Calculated properties

compound & symmetry & case & theory & remark & result \\
\hline
an isolated pair of neutral Ti and La atoms & - & lowest electronic state found, head-on collision, by centre-of-mass energy & scalar-relativistic MP2 & not checked against measurements & classical turning point at 30 eV 1.381 angstrom; classical turning point at 100 eV 1.108 angstrom; classical turning point at 300 eV 0.860 angstrom; classical turning point at 1000 eV 0.611 angstrom; classical turning point at 3000 eV 0.4343 angstrom \\
Si-terminated CoSi$_2$(111) surface with one Si atom at 6.1 Å depth replaced by S & - & - & rev-vdW-DF2 & this method missed its lab check on pure metals; the thin clean slab is slightly more stable with its upper planes slid & incorporation energy of S in place of Si (vs. gaseous H$_2$S less H$_2$ for S, crystalline Si for the removed atom) 0.78 eV \\
Mn-substituted polar orthorhombic ZrO$_2$ with Mn on 9.38% of cation sites and 4.69% of the O sites vacant to compensate it & - & stress-free, one quasi-random Zr29Mn3O61 cell, single domain, axis 1 the long one and 3 along the polarization as counted from fluorite & PBEsol & not checked against measurements; a more distorted form of the stress-free polar phase is lower & stiffness tensor element c$_{11}$ 295 GPa; stiffness tensor element c$_{22}$ 343 GPa; stiffness tensor element c$_{33}$ 334 GPa; stiffness tensor element c$_{23}$ 120 GPa; stiffness tensor element c$_{13}$ 96 GPa; stiffness tensor element c$_{12}$ 124 GPa \\
reaction VCl$_2$(g) + e⁻ → VCl⁺(g) + Cl(g) + 2e⁻ & - & - & r2SCAN-D4//ωB97X-D3(BJ) & not checked against measurements & thermochemical threshold at 0 K 12.32 eV \\
Cu$_2$O(100) with a bridging OH density of 5.6 nm⁻², as a model of the native oxide on Cu & - & reaction O-H* + RuO4 → O-RuO3(OH)*, 1.43 nm² cell & r2SCAN+rVV10 & not checked against measurements & reaction energy with the products still adsorbed, referenced to the separated reactants -2.07 eV \\
Ru solutes at the symmetric Σ11 (113)[1-10] tilt boundary in fcc Ir & - & substituting for Ir, 1.17 solute atoms per nm² & LAK + Landauer transport & the same calculation in r2SCAN missed its lab check on pure metals' clean boundaries; the solute hardly binds there; the solute's site lies off the boundary plane; may not be converged & excess specific resistance relative to the clean boundary 0.006 fΩ m²; area-specific resistance 0.305 fΩ m²; mean electron reflection probability 37.9 %; Landauer conductance per unit area 1.244 ×10¹⁵ S/m² \\
Si & Fd-3m & Mg dopant on the Si lattice site at the Shockley partial with 90° between its line and Burgers vector, Burgers vector 1/6⟨112⟩, line along ⟨110⟩, glide plane (111), core structure: glide set, with the double-period reconstruction, one defect per 15.4 Å of line & HSE06 on r2SCAN geometries & not checked against measurements & ground-state charge of the core-segregated defect with E$_F$ at the middle of the band gap 0.00 e; stable q (bulk site, E$_F$ − E$_V$ = E$_g$/2) -1 e; Fermi level above the bulk VBM at which the defect at the core changes between charge states +1 and 0 0.15 eV; Fermi level above the bulk VBM at which the defect at the core changes between charge states 0 and -1 0.75 eV; Fermi level above the bulk VBM at which the defect at the core changes between charge states -1 and -2 0.80 eV; ε(+1/0) − E$_{VBM}$ in the bulk 0.24 eV \\
clean Mo(110) surface & - & reaction Ru(tmm)(CO)3 → C7H5O3Ru* + H* (by C-H scission; Ru(tmm)(CO)3 = tricarbonyl(trimethylenemethane)ruthenium) at a full inhibitor layer of acetic acid (bound by AcOH → C2H3O* + O* + ½ H2; 3.9 per nm²), less one molecule per cell,, 1.54 nm² cell, gas at 10 Pa & transition-state theory on r2SCAN+rVV10 & not checked against measurements; no path to this product was searched; with estimated vibrations & decadic logarithm of the reverse reaction rate constant, k in s⁻¹, at 250 °C 1.7 \\
two-atom system of uncharged Na and Cs in free space & - & lowest electronic state found & scalar-relativistic r2SCAN & - & energy of the highest occupied orbital at an internuclear distance of 0.2 Å -3.22 eV; energy of the highest occupied orbital at an internuclear distance of 0.25 Å -3.80 eV; energy of the highest occupied orbital at an internuclear distance of 0.3 Å -3.78 eV; energy of the highest occupied orbital at an internuclear distance of 0.4 Å -1.85 eV; energy of the highest occupied orbital at an internuclear distance of 0.45 Å -2.95 eV; energy of the highest occupied orbital at an internuclear distance of 0.5 Å -2.76 eV \\
W_5/ML-MoSe$_2$ (ML = monolayer) & - & lowest form found, unreacted with the surface & rev-vdW-DF2 & the same calculation in r2SCAN+rVV10 missed its lab check & ΔE per atom relative to bulk metal 3.45 eV; binding energy per atom relative to free atoms (positive = bound) 5.28 eV \\
aqueous conversion of [Al(C2H5O7P2)(H2O)4] (octahedral, singlet, ligand bound by 2 phosphoryl O, protonated at alcohol O and phosphoryl O) to [Al(C2H6O7P2)(OH)(H2O)3] (octahedral, singlet, ligand bound by 2 phosphoryl O, protonated at alcohol O and phosphoryl O ×2) & - & balanced by liquid water; ligand, in any protonation state: 1-hydroxyethane-1,1-diphosphonate & r2SCAN-D4/SMD//B3LYP-D4 with no outer waters & not checked against measurements & ΔG°(25 °C) 5.6 kJ mol⁻¹ \\
CpH adsorbed on bare Cu(111) & - & coverage 1.14 per nm², intact & r2SCAN+rVV10 & - & d$_{min}$(C_ads-Cu_surf) 2.19 angstrom; largest C-C bond length change upon adsorption 0.053 angstrom \\
metathesis reaction GeH$_4$ + Al(CH$_3$)$_3$ → GeH$_3$CH$_3$ + AlH(CH$_3$)$_2$ in the gas phase & - & - & r2SCAN-D4//ωB97X-D3(BJ) & not checked against measurements & enthalpy change from reactants to products at 298 K 19.0 kJ mol⁻¹ \\
ordered Hf$_{0.5}$Zr$_{0.5}$O$_2$ & Pc & Hf vacancy, polar orthorhombic phase, Hf and Zr in alternate (001) planes, charge -4, atom: Zr with 7 O at 1.96 to 2.43 Å, 3.6 Å from the defect & r2SCAN ΔSCF & such values missed their lab check, which had only other elements & change in zirconium 3d binding energy from its perfect-crystal value -0.84 eV; Zr 3d BE shift due to initial-state effects, relative to the perfect lattice -0.86 eV; core-hole screening component of the zirconium 3d XPS chemical shift vs. the defect-free crystal 0.02 eV \\
tetragonal perovskite PbTiO$_3$ & - & interstitial Si atom & HSE06 & this charge state isn't settled & shortest Si–O separation, defect charge +4 1.68 angstrom; shortest Si–O separation, defect charge +3 1.71 angstrom \\
methylated amorphous SiO$_2$ with 2.8 × 10¹⁴ Si-CH$_3$/cm² and 1.4 × 10¹⁴ OH/cm² (SiOCH model) & - & reaction O-H* + TiCl4 → O-TiCl3* + HCl, 1.45 nm² cell & r2SCAN+rVV10 & this method missed its lab check on barriers; one patch of a glass that a learned potential made; the slab may have a lower form & activation barrier from the adsorbed state 0.59 eV; E$_{TS}$ − E(separated reactants) 0.00 eV \\